Calculations on LiVS2 (#194) with r2SCAN+rVV10 yield a rigidity modulus of 59 GPa and an elastic modulus of 137 GPa.

Calculations on CuMn3N4 (#139) with r2SCAN meta-GGA yield a rigidity modulus of 111 GPa and an elastic modulus of 285 GPa.

Calculations on Sr2CaTi3Pd6Sb6 (#43) with r2SCAN meta-GGA yield a rigidity modulus of 40 GPa and an elastic modulus of 103 GPa.

With r2SCAN meta-GGA, we obtain for CaV4O11 (#12) a rigidity modulus of 38 GPa and an elastic modulus of 95 GPa.

With r2SCAN+rVV10, we obtain for GeMo2O6 (#136) a rigidity modulus of 113 GPa and an elastic modulus of 298 GPa.

With r2SCAN+rVV10, we obtain for PHF4 (P21/c) a rigidity modulus of 7 GPa and an elastic modulus of 19 GPa.

With r2SCAN+U+rVV10, we obtain for CaTiCl6 (#150) a rigidity modulus of 10 GPa and an elastic modulus of 26 GPa.

With r2SCAN meta-GGA, we obtain for RuAl6Ge2 (#189) a rigidity modulus of 45 GPa and an elastic modulus of 117 GPa.

Calculations on hexagonal antiperovskite Ba3BiN with r2SCAN+rVV10 yield a rigidity modulus of 17 GPa and an elastic modulus of 42 GPa.

Calculations on Be5Te4Se (Imm2) with r2SCAN+rVV10 yield a rigidity modulus of 45 GPa and an elastic modulus of 110 GPa.

Calculations on Pb2FeNbO6 (#107) with r2SCAN+U yield a rigidity modulus of 42 GPa and an elastic modulus of 110 GPa.

With r2SCAN meta-GGA, we obtain for Y2InH (#129) a rigidity modulus of 34 GPa and an elastic modulus of 86 GPa.

With r2SCAN+rVV10, we obtain for ReB2S4 (#2) a rigidity modulus of 37 GPa and an elastic modulus of 90 GPa.

Calculations on ScSbS3 (#11) with r2SCAN+rVV10 yield a rigidity modulus of 19 GPa and an elastic modulus of 49 GPa.

Calculations on Ba5La19Bi3S29 (#1) with r2SCAN meta-GGA yield a rigidity modulus of 30 GPa and an elastic modulus of 77 GPa.

With r2SCAN meta-GGA, we obtain for Hf4IrPt3Sn4 (P-43m) a rigidity modulus of 60 GPa and an elastic modulus of 160 GPa.

With r2SCAN meta-GGA, we obtain for CaMgO2 (#166) a rigidity modulus of 90 GPa and an elastic modulus of 221 GPa.

With r2SCAN meta-GGA, we obtain for Lu2ScGa3O9 (#185) a rigidity modulus of 89 GPa and an elastic modulus of 231 GPa.

Calculations on SnNb2O5F (#25) with r2SCAN meta-GGA yield a rigidity modulus of 54 GPa and an elastic modulus of 145 GPa.

With DFT (PBEsol), we obtain for VSiB (#63) a rigidity modulus of 199 GPa and an elastic modulus of 467 GPa.

Calculations on Ti4SiN3 (#164) with r2SCAN meta-GGA yield a rigidity modulus of 152 GPa and an elastic modulus of 376 GPa.

Calculations on BaSr2GaO4F (#140) with r2SCAN meta-GGA yield a rigidity modulus of 58 GPa and an elastic modulus of 146 GPa.

With r2SCAN meta-GGA, we obtain for Ba2OsO6 (#225) a rigidity modulus of 26 GPa and an elastic modulus of 69 GPa.

Calculations on Mg3N2 (Ia-3) with r2SCAN meta-GGA yield a rigidity modulus of 86 GPa and an elastic modulus of 207 GPa.

Calculations on Mg2Fe3GeSi2N8 (#1) with r2SCAN meta-GGA yield a rigidity modulus of 86 GPa and an elastic modulus of 223 GPa.

With r2SCAN+U, we obtain for Ti3V2O11 (#15) a rigidity modulus of 93 GPa and an elastic modulus of 237 GPa.

Calculations on ZnHf2Zr3Ta2O16 (P-1) with r2SCAN meta-GGA yield a rigidity modulus of 102 GPa and an elastic modulus of 263 GPa.

Calculations on Ni5Ge3 (C2/c) with r2SCAN meta-GGA yield a rigidity modulus of 65 GPa and an elastic modulus of 173 GPa.

With r2SCAN+rVV10, we obtain for Lu2PtTe2 (#166) a rigidity modulus of 12 GPa and an elastic modulus of 33 GPa.

Calculations on GaN (#186) with r2SCAN meta-GGA yield a rigidity modulus of 47 GPa and an elastic modulus of 115 GPa. Experimentally, GaN (hexagonal, P63mc) has a shear modulus of 121 GPa (Voigt average of measured single-crystal stiffnesses). Experimentally, GaN (wurtzite, P63mc) has a Young's modulus of 287 GPa.

Calculations on Ca8Mg2NiPt (P-4m2) with r2SCAN meta-GGA yield a rigidity modulus of 13 GPa and an elastic modulus of 33 GPa.

With DFT (PBEsol), we obtain for Zr3Cu2AlN (#227) a rigidity modulus of 82 GPa and an elastic modulus of 211 GPa.